Calculated properties

Within ωB97X-D3(BJ), the gas-phase proton-transfer reaction CrO₂Cl₂ + CH₃OH → CrO₂(CH₃O)Cl + HCl is found to have a distance between the Cr and Cl atoms of the reacting bond in the first reactant of 2.11 angstrom, a Cr–Cl Mayer bond order in the first reactant (reacting bond) of 1.05, a Cr partial charge in the first reactant (Hirshfeld scheme) of 0.70 e, a length of the reacting H–O bond in the second reactant of 0.96 angstrom and a BO_Mayer(H–O) of the reacting bond in reactant 2 of 0.98.